Computed values

r2SCAN meta-GGA predicts that Ca3Ag8In in R3m has a reflectance (450 nm) of 60 %, a reflectance (550 nm) of 70 %, a reflectance (633 nm) of 75 % and a reflectance (650 nm) of 76 %.
r2SCAN meta-GGA gives Au2Pd6Hf in No. 136 a reflectance (450 nm) of 50 %, a reflectance (550 nm) of 53 %, a reflectance (633 nm) of 57 % and a reflectance (650 nm) of 57 %.
r2SCAN meta-GGA predicts that Zn2YCa2 in No. 127 has a reflectance (450 nm) of 68 %, a reflectance (550 nm) of 61 %, a reflectance (633 nm) of 66 % and a reflectance (650 nm) of 65 %.
r2SCAN meta-GGA gives AlPt2Rh8 in No. 12 a reflectance (450 nm) of 73 %, a reflectance (550 nm) of 78 %, a reflectance (633 nm) of 80 % and a reflectance (650 nm) of 80 %.
r2SCAN meta-GGA gives Rh5FeTi4 in No. 123 a reflectance (450 nm) of 51 %, a reflectance (550 nm) of 48 %, a reflectance (633 nm) of 48 % and a reflectance (650 nm) of 48 %.
r2SCAN meta-GGA gives YHf3Ru4 in R-3m a reflectance (450 nm) of 42 %, a reflectance (550 nm) of 47 %, a reflectance (633 nm) of 53 % and a reflectance (650 nm) of 54 %.
r2SCAN meta-GGA predicts that Ga2AuIr2 in No. 127 has a reflectance (450 nm) of 44 %, a reflectance (550 nm) of 57 %, a reflectance (633 nm) of 57 % and a reflectance (650 nm) of 56 %.
r2SCAN meta-GGA gives Rh4MgSr2As3 in No. 115 a reflectance (450 nm) of 47 %, a reflectance (550 nm) of 55 %, a reflectance (633 nm) of 52 % and a reflectance (650 nm) of 52 %.
r2SCAN meta-GGA predicts that Nb3PTe3 in No. 176 has a reflectance (450 nm) of 35 %, a reflectance (550 nm) of 44 %, a reflectance (633 nm) of 42 % and a reflectance (650 nm) of 42 %.
r2SCAN meta-GGA gives Sr2Rh3PtGa4 in P-4m2 a reflectance (450 nm) of 54 %, a reflectance (550 nm) of 59 %, a reflectance (633 nm) of 63 % and a reflectance (650 nm) of 63 %.
r²SCAN+rVV10 gives Au2SiTe3 in No. 44 a reflectance (450 nm) of 35 %, a reflectance (550 nm) of 35 %, a reflectance (633 nm) of 37 % and a reflectance (650 nm) of 37 %.
r2SCAN meta-GGA gives Cu3La2 in No. 64 a reflectance (450 nm) of 51 %, a reflectance (550 nm) of 63 %, a reflectance (633 nm) of 66 % and a reflectance (650 nm) of 67 %.
r2SCAN meta-GGA gives Cu4MgP3 in No. 123 a reflectance (450 nm) of 41 %, a reflectance (550 nm) of 38 %, a reflectance (633 nm) of 35 % and a reflectance (650 nm) of 36 %.
r2SCAN meta-GGA predicts that Au6InO8Cl in Fm-3m has a reflectance (450 nm) of 29 %, a reflectance (550 nm) of 17 %, a reflectance (633 nm) of 13 % and a reflectance (650 nm) of 14 %.
r²SCAN+rVV10 predicts that SnCdSbAs in No. 24 has a reflectance (450 nm) of 38 %, a reflectance (550 nm) of 36 %, a reflectance (633 nm) of 39 % and a reflectance (650 nm) of 39 %.
r2SCAN meta-GGA predicts that Al3Zn2Sr in No. 191 has a reflectance (450 nm) of 70 %, a reflectance (550 nm) of 66 %, a reflectance (633 nm) of 67 % and a reflectance (650 nm) of 66 %.